According to PBEsol, Cr2VTe4 (C2/m) has a cell volume per atom of 23.8 A^3/atom.
At the SevenNet-l3i5 (machine-learned potential) level, Ag2GaAlO4 (P-3m1) shows a second-order elastic constant C44 of 15.86 GPa and a VRH Poisson's ratio of 0.350.
According to PBEsol, a (11-20)-oriented surface of rhombohedral lanthanum gallium oxide (R-3c) (8.3 Å film) has a surface energy σ of 1.08 J/m2.
According to optB86b-vdW, the (110) surface of TiGeSi (F222) (8.4 Å film) (remark: doubtful: it includes the strain energy of another functional's geometry) has a surface energy σ of 2.14 J/m2.
According to rev-vdW-DF2, a neutral S vacancy (site 1 of 2) in Mo2S2SeTe (P3m1) (24-atom cell, from the pure elements) has an E_f of 3.55 eV.
At the MACE-MPA-0 (machine-learned potential) level, Sn2GeSiO8 (C2/m) shows a cell volume per atom of 10.6 A^3/atom.
At the PBEsol level, N substituting for S (3-fold site) in Sr2MgB2S6 (C2/m) (1 in 18) shows a computed maximum gap around the Fermi energy of 1.046 eV and a computed highest occupied to lowest unoccupied eigenvalue gap of 0.448 eV.
At the PBE+rVV10L level, a nanosheet of BiSbSeTe2 shows a computed maximum gap around the Fermi energy of 0.666 eV and a computed highest occupied to lowest unoccupied eigenvalue gap of 0.666 eV.